| crystal | symmetry | system | method | remark | result |
|---|---|---|---|---|---|
| BaTlAs | P3m1, No. 156 | - | DFT-PBEsol | - | hole effective mass (harmonic mean over directions) 0.261 m_0; Voigt–Reuss–Hill shear modulus 16.62 GPa; aggregate Young's modulus Y (VRH) 42.98 GPa; elastic constant C11 64.08 GPa; elastic constant C12 22.68 GPa |
| BaTiAsPO8 | P3, No. 143 | - | DFT-PBEsol | - | hole effective mass (harmonic mean over directions) 2.916 m_0; median energy of optical transitions 7.886 eV; excess enthalpy over a mechanical mixture of P-3 BaTiAs2O8 and P-3 BaTiP2O8 4.309 meV/atom |
| WSTe | R3m | sheet, 2 layers | r2SCAN+D3(BJ) | - | hole effective mass (harmonic mean over directions) 0.478 m_0 |
| PdTl2Br5Cl | I4mm, No. 107 | - | DFT (r2SCAN) | doubtful | hole effective mass (harmonic mean over directions) 1.115 m_0 |
| Zr4Pt4SnGeSi2 | Pm, No. 6 | - | rev-vdW-DF2 | - | hole effective mass (harmonic mean over directions) 0.489 m_0 |
| K4Li3AgTi2S8 | P1 | - | DFT (r2SCAN) | doubtful | hole effective mass (harmonic mean over directions) 1.823 m_0 |
| WMoS3Te | Pm, No. 6 | 2D form, 2-layer-thick film | TASK | - | hole effective mass (harmonic mean over directions) 2.104 m_0 |
| Li2AgAsSe4 | I-42m | - | MVS | - | hole effective mass (harmonic mean over directions) 1.347 m_0 |
| ZrTi3Ni4In2Sb2 | C2, No. 5 | - | DFT (r2SCAN) | - | hole effective mass (harmonic mean over directions) 0.854 m_0; excess enthalpy over a mechanical mixture of I-42d Ti2Ni2InSb and I-42d Zr2Ni2InSb 13.30 meV/atom |
| Rb2CuAuCl6 | I4/mmm, No. 139 | - | DFT (r2SCAN) | - | hole effective mass (harmonic mean over directions) 0.293 m_0 |
| Mg3HfTi2N6 | C2/m | - | DFT (LDA) | - | hole effective mass (harmonic mean over directions) 0.411 m_0 |
| Sb2Te2Se3 | C2/m, No. 12 | - | SCAN+rVV10 | - | hole effective mass (harmonic mean over directions) 0.497 m_0 |
| LiH3S2 | C2/m, No. 12 | - | HSE06+D3 | - | hole effective mass (harmonic mean over directions) 1.366 m_0 |
| strontium metasilicate | Pna2_1, No. 33 | - | r2SCAN+D3(BJ)-ATM | doubtful | hole effective mass (harmonic mean over directions) 6.279 m_0 |
| In3GaTe10 | Cm, No. 8 | - | rev-vdW-DF2 | doubtful | hole effective mass (harmonic mean over directions) 0.419 m_0 |
| Mg2Zn2S3Te | Cm, No. 8 | - | DFT (r2SCAN) | doubtful | hole effective mass (harmonic mean over directions) 0.475 m_0 |
| AgCd2GaSe4 | I-42m, No. 121 | - | DFT (r2SCAN) | - | hole effective mass (harmonic mean over directions) 0.277 m_0 |
| InSbO3 | R-3, No. 148 | 2D form, 3-layer-thick film | MS0 | - | hole effective mass (harmonic mean over directions) 3.396 m_0 |
| K2Zn2ScInCl12 | C2, No. 5 | - | DFT-PBEsol | doubtful | hole effective mass (harmonic mean over directions) 4.087 m_0 |
| Ag2HgO4 | I4_1/a, No. 88 | - | DFT (r2SCAN) | doubtful | hole effective mass (harmonic mean over directions) 2.759 m_0 |
| Rb5CuSb2 | R-3m, No. 166 | - | DFT (r2SCAN) | - | hole effective mass (harmonic mean over directions) 1.286 m_0; Voigt–Reuss–Hill shear modulus 5.08 GPa; aggregate Young's modulus Y (VRH) 13.75 GPa; elastic constant C11 28.95 GPa; elastic constant C12 12.25 GPa; elastic constant C13 4.16 GPa |
| In3GaScAlP6 | C2, No. 5 | - | rSCAN | - | hole effective mass (harmonic mean over directions) 0.447 m_0 |
| Al5P2As2Sb | Cm, No. 8 | - | WC | - | hole effective mass (harmonic mean over directions) 0.351 m_0 |
| HfTeSe4 | C2/m, No. 12 | - | DFT (LDA) | - | hole effective mass (harmonic mean over directions) 0.161 m_0 |
| BaPbHf2O6 | Fm-3m, No. 225 | - | hybrid DFT (HSE06) | doubtful | hole effective mass (harmonic mean over directions) 1.523 m_0 |
| Mo2SSe2Te | Cm, No. 8 | - | rVV10 | - | hole effective mass (harmonic mean over directions) 1.107 m_0; Voigt–Reuss–Hill shear modulus 27.68 GPa; aggregate Young's modulus Y (VRH) 69.14 GPa; Poisson's ratio (Voigt–Reuss–Hill average) 0.249 |
| MgCdSSe | Pm | - | DFT-PBEsol | doubtful | hole effective mass (harmonic mean over directions) 0.677 m_0 |
| sodium tin bromide | Cmc2_1, No. 36 | - | r2SCAN+rVV10 | doubtful | hole effective mass (harmonic mean over directions) 1.258 m_0 |
| Ag4Al3GaS8 | C2 | - | DFT-PBEsol | doubtful: it relaxed to a cell whose proportions differ from the given one's by over 8% | hole effective mass (harmonic mean over directions) 0.595 m_0; excess enthalpy over a mechanical mixture of I-42d AgGaS2 and I-42d AgAlS2 0.685 meV/atom |
| SnZnS2 | Cm, No. 8 | 2D form, 1L | rVV10 | - | hole effective mass (harmonic mean over directions) 0.752 m_0 |
| LaTl5S4 | C2/m | - | DFT (r2SCAN) | - | hole effective mass (harmonic mean over directions) 0.481 m_0 |
| ilmenite-type magnesium metagermanate | - | - | SCAN | - | hole effective mass (harmonic mean over directions) 1.932 m_0 |